Calculated properties

Calculations on Ge_Ni in a-Ni$_{50}$Zr$_{50}$ (mean of the per-site values) with RPBE on r2SCAN geometries (remark: the same calculation in r2SCAN missed its lab check; a learned potential made the glass; only 2 sites gave a value; sites were chosen for an easy hop of the host's atom) yield a difference in vacancy-mediated diffusion activation energy from Ni self-diffusion, taken as barrier difference less vacancy binding energy of 0.07 eV. Calculations on In_Ni in a-Ni$_{60}$Nb$_{40}$ (mean of the per-site values) with RPBE on r2SCAN geometries (remark: the same calculation in r2SCAN missed its lab check; a learned potential made the glass; only 1 site gave a value; sites were chosen for an easy hop of the host's atom) yield a difference in vacancy-mediated diffusion activation energy from Ni self-diffusion, taken as barrier difference less vacancy binding energy of -0.38 eV.